Calculated properties

Formula & Symmetry & Theory & Remark & ΔHf [eV atom⁻¹] \\
\hline
tetragonal Zr₂Si₃C₄Ge & I4̄m2 & MACE-MPA-0 (machine-learned potential) & - & 0.10 \\
Y5Si2O12 & C2/m & DFT-HSE06 & - & -3.30 \\
orthorhombic Ag₃PSe₄ & Pmn2₁ & DFT-PBEsol & - & -0.07 \\
orthorhombic Ru₅Ta & Cmmm & r2SCAN+rVV10 & - & -0.10 \\
Sn2AsTe & R-3m & DFT-HSE06 & doubtful: it includes the strain energy of another functional's geometry & -0.10 \\
orthorhombic Al₂PtIr & Cmme & DFT-HSE06 & doubtful: it includes the strain energy of another functional's geometry & -1.02 \\
scheelite-type VScO₄ & I4₁/a & DFT-r2SCAN & - & -3.12 \\
orthorhombic In₂NP & Pmc2₁ & DFT-HSE06 & doubtful: it includes the strain energy of another functional's geometry & -0.04 \\
BaGa4Ge3 & P4/mmm & DFT-HSE06 & - & -0.19 \\
hexagonal InCuY & P6̄2m & DFT (LDA) & - & -0.51 \\
monoclinic Pd₂SiGeS₆ & Cm & rVV10 & - & -0.54 \\
tetragonal CuPdTi & I4mm & PET-MAD-S 1.6 (machine-learned potential) & - & -0.43 \\
rhombohedral CuCs₅Sb₂ & R3̄m & DFT-HSE06 & - & -0.41 \\
Mg2PdH4 & I4/mmm & PET-MAD-S 1.6 (machine-learned potential) & - & -0.20 \\
Ca2GaSi3 & Pmm2 & DFT-HSE06 & - & -0.35 \\
monoclinic Al₄SbN₃ & P2₁ & MS1 & - & -0.82 \\